tetragonal zirconia (P42/nmc, No. 137), Zr-site Y, 1 out of 8
functional: r²SCAN
net spin moment of the cell: 1 μB
largest spin moment on one atom: 0.072 μB

stannite copper cobalt tin sulfide, Co-site Fe, 1 out of 4
functional: GGA-PBEsol
net spin moment of the cell: 0.994 μB
largest spin moment on one atom: 2.815 μB

rhombohedral GaAlPAs (R3m, No. 160), Ga-site Si, 1 out of 7
functional: B3LYP
remark: doubtful
net spin moment of the cell: 1 μB

monoclinic AuCrO2 (C2/m, No. 12), neutral Cr antisite on the Au site, periodic cell with 32 atoms
functional: r²SCAN+rVV10
net spin moment of the cell: 5 μB
largest spin moment on one atom: 3.063 μB